Computed values

Na3LuBr6 (P2_1/c)
functional: HSE06
calculated direct gap Eg^dir: 5.55 eV

Mn2(SO4)3 (P212121)
functional: r²SCAN+U
calculated direct gap Eg^dir: 1.27 eV